formula & space group & method & result \\
\hline
Sc$_4$W$_2$Ge$_3$C$_3$ & #15 & r²SCAN & Fermi-level DOS projected onto Sc 3d orbitals (per eV per Sc atom) 0.31; Fermi-level DOS projected onto W 5d orbitals (per eV per W atom) 0.59; Fermi-level DOS projected onto Ge 4s orbitals (per eV per Ge atom) 0.019; Fermi-level DOS projected onto Ge 4p orbitals (per eV per Ge atom) 0.20; Fermi-level DOS projected onto C 2p orbitals (per eV per C atom) 0.066 \\
Mg-Cu-Bi compound MgCu$_4$Bi & #216 & r²SCAN & Fermi-level DOS projected onto Cu 3d orbitals (per eV per Cu atom) 0.066; Fermi-level DOS projected onto Bi 6s orbitals (per eV per Bi atom) 0.082; Fermi-level DOS projected onto Bi 6p orbitals (per eV per Bi atom) 0.35 \\
Mg-Ru-Pt-Al compound MgRuPtAl & #216 & r²SCAN & Fermi-level DOS projected onto Ru 4d orbitals (per eV per Ru atom) 0.65; Fermi-level DOS projected onto Pt 5d orbitals (per eV per Pt atom) 0.12; Fermi-level DOS projected onto Al 3p orbitals (per eV per Al atom) 0.18 \\
strontium palladium platinum germanide (SrPdPtGe$_2$) & #129 & r²SCAN & Fermi-level DOS projected onto Sr 4d orbitals (per eV per Sr atom) 0.41; Fermi-level DOS projected onto Pd 4d orbitals (per eV per Pd atom) 0.30; Fermi-level DOS projected onto Pt 5d orbitals (per eV per Pt atom) 0.26; Fermi-level DOS projected onto Ge 4s orbitals (per eV per Ge atom) 0.052; Fermi-level DOS projected onto Ge 4p orbitals (per eV per Ge atom) 0.49 \\
Heusler Cu2HfAl & Fm-3m & r²SCAN & Fermi-level DOS projected onto Cu 3d orbitals (per eV per Cu atom) 0.076; Fermi-level DOS projected onto Hf 5d orbitals (per eV per Hf atom) 0.58; Fermi-level DOS projected onto Al 3p orbitals (per eV per Al atom) 0.18 \\
Sc-Co-Ga compound Sc$_3$Co$_8$Ga & #160 & r²SCAN & Fermi-level DOS projected onto Sc 3d orbitals (per eV per Sc atom) 0.44; Fermi-level DOS projected onto Co 3d orbitals (per eV per Co atom) 1.14; Fermi-level DOS projected onto Ga 4s orbitals (per eV per Ga atom) 0.029; Fermi-level DOS projected onto Ga 4p orbitals (per eV per Ga atom) 0.50 \\
lanthanum nickel copper germanide (LaNiCuGe$_2$) & #129 & r²SCAN & Fermi-level DOS projected onto La 5d orbitals (per eV per La atom) 0.46; Fermi-level DOS projected onto La 4f orbitals (per eV per La atom) 0.087; Fermi-level DOS projected onto Ni 3d orbitals (per eV per Ni atom) 0.47; Fermi-level DOS projected onto Cu 3d orbitals (per eV per Cu atom) 0.11; Fermi-level DOS projected onto Ge 4s orbitals (per eV per Ge atom) 0.042; Fermi-level DOS projected onto Ge 4p orbitals (per eV per Ge atom) 0.32 \\
Mg2Zn5Ga3 & Ibam & r²SCAN & Fermi-level DOS projected onto Zn 3d orbitals (per eV per Zn atom) 0.008; Fermi-level DOS projected onto Ga 4s orbitals (per eV per Ga atom) 0.032; Fermi-level DOS projected onto Ga 4p orbitals (per eV per Ga atom) 0.34 \\
Sc-V-Cu-Zn compound ScVCu$_4$Zn$_2$ & #123 & r²SCAN & Fermi-level DOS projected onto Sc 3d orbitals (per eV per Sc atom) 0.76; Fermi-level DOS projected onto V 3d orbitals (per eV per V atom) 0.54; Fermi-level DOS projected onto Cu 3d orbitals (per eV per Cu atom) 0.074; Fermi-level DOS projected onto Zn 3d orbitals (per eV per Zn atom) 0.006 \\
LiRhGa2 & Fm-3m & r²SCAN & Fermi-level DOS projected onto Rh 4d orbitals (per eV per Rh atom) 0.50; Fermi-level DOS projected onto Ga 4s orbitals (per eV per Ga atom) 0.055; Fermi-level DOS projected onto Ga 4p orbitals (per eV per Ga atom) 0.34 \\
strontium manganese phosphide (Sr$_2$Mn$_{12}$P$_7$) & #174 & r²SCAN & Fermi-level DOS projected onto Sr 4d orbitals (per eV per Sr atom) 0.39; Fermi-level DOS projected onto Mn 3d orbitals (per eV per Mn atom) 0.66; Fermi-level DOS projected onto P 3p orbitals (per eV per P atom) 0.085 \\
SrCu4Zn9 & I4/mcm & r²SCAN & Fermi-level DOS projected onto Sr 4d orbitals (per eV per Sr atom) 0.83; Fermi-level DOS projected onto Cu 3d orbitals (per eV per Cu atom) 0.099; Fermi-level DOS projected onto Zn 3d orbitals (per eV per Zn atom) 0.008 \\
Mg-Rh-In compound Mg$_2$RhIn$_2$ & #141 & r²SCAN & Fermi-level DOS projected onto Rh 4d orbitals (per eV per Rh atom) 0.58; Fermi-level DOS projected onto In 5s orbitals (per eV per In atom) 0.073; Fermi-level DOS projected onto In 5p orbitals (per eV per In atom) 0.51 \\
CuPS3 & C2/m & r2SCAN+rVV10 & Fermi-level DOS projected onto Cu 3d orbitals (per eV per Cu atom) 0.58; Fermi-level DOS projected onto P 3p orbitals (per eV per P atom) 0.027; Fermi-level DOS projected onto S 3p orbitals (per eV per S atom) 0.35 \\
hafnium carbide (Hf$_6$C) & #162 & r²SCAN & Fermi-level DOS projected onto Hf 5d orbitals (per eV per Hf atom) 0.52; Fermi-level DOS projected onto C 2p orbitals (per eV per C atom) 0.067 \\
Sr-Mg-Ag compound Sr$_3$Mg$_4$Ag$_4$ & #71 & r²SCAN & Fermi-level DOS projected onto Sr 4d orbitals (per eV per Sr atom) 0.73; Fermi-level DOS projected onto Ag 4d orbitals (per eV per Ag atom) 0.026 \\
cerium americium nitride (CeAm$_2$N$_3$) & #71 & r²SCAN & Fermi-level DOS projected onto Ce 5d orbitals (per eV per Ce atom) 0.23; Fermi-level DOS projected onto Ce 4f orbitals (per eV per Ce atom) 0.96; Fermi-level DOS projected onto Am 6d orbitals (per eV per Am atom) 0.19; Fermi-level DOS projected onto Am 5f orbitals (per eV per Am atom) 1.67; Fermi-level DOS projected onto N 2p orbitals (per eV per N atom) 0.12 \\
Mg-Ni-Ga compound MgNiGa$_6$ & #166 & r²SCAN & Fermi-level DOS projected onto Ni 3d orbitals (per eV per Ni atom) 0.28; Fermi-level DOS projected onto Ga 4s orbitals (per eV per Ga atom) 0.092; Fermi-level DOS projected onto Ga 4p orbitals (per eV per Ga atom) 0.24 \\
NbPd7 & I4/mmm & r²SCAN & Fermi-level DOS projected onto Nb 4d orbitals (per eV per Nb atom) 0.56; Fermi-level DOS projected onto Pd 4d orbitals (per eV per Pd atom) 0.31 \\
Y$_8$Sn$_3$AsTe$_4$ & #166 & r2SCAN+rVV10 & Fermi-level DOS projected onto Te 5p orbitals (per eV per Te atom) 0.053 \\
Ti-Al compound Ti$_4$Al & #74 & r²SCAN & Fermi-level DOS projected onto Ti 3d orbitals (per eV per Ti atom) 0.69; Fermi-level DOS projected onto Al 3p orbitals (per eV per Al atom) 0.16 \\
vanadium rhodium carbide (V$_2$RhC) & #194 & r²SCAN & Fermi-level DOS projected onto V 3d orbitals (per eV per V atom) 1.02; Fermi-level DOS projected onto Rh 4d orbitals (per eV per Rh atom) 0.68; Fermi-level DOS projected onto C 2p orbitals (per eV per C atom) 0.064 \\
Pd-Bi compound Pd$_2$Bi & #139 & r²SCAN & Fermi-level DOS projected onto Pd 4d orbitals (per eV per Pd atom) 0.25; Fermi-level DOS projected onto Bi 6s orbitals (per eV per Bi atom) 0.086; Fermi-level DOS projected onto Bi 6p orbitals (per eV per Bi atom) 0.41 \\
V-W-Pt compound V$_2$WPt$_8$ & #12 & r²SCAN & Fermi-level DOS projected onto V 3d orbitals (per eV per V atom) 1.31; Fermi-level DOS projected onto W 5d orbitals (per eV per W atom) 0.69; Fermi-level DOS projected onto Pt 5d orbitals (per eV per Pt atom) 0.42 \\